When a (100)-oriented surface of CoNi4Cu5 (space group C2/m) (12.4 Å thick layer) is calculated with r²SCAN, the density of states within about 0.2 eV of the Fermi level is 0.699 states/eV per atom, the spin polarisation near the Fermi level is -60.04 % and the largest spin moment on one atom is 2.082 μB.
When a (010)-oriented surface of SnSi3C (space group Imm2) (7.5 Å thick layer) is calculated with HSE, the density of states within about 0.2 eV of the Fermi level is 0.116 states/eV per atom.
When a (100)-oriented surface of Ba6CaMg (space group I4/mmm) (15.9 Å thick layer) is calculated with r²SCAN, the density of states within about 0.2 eV of the Fermi level is 1.497 states/eV per atom.
We ran HSE on a (100) film of Sc4FeCo3 (t_film ≈ 9 Å, surface ∥ parent {110}_cubic, outermost Co → Ru) and found that its density of states within about 0.2 eV of the Fermi level is 0.329 states/eV per atom, its spin polarisation near the Fermi level is -12.23 % and its largest spin moment on one atom is 2.612 μB.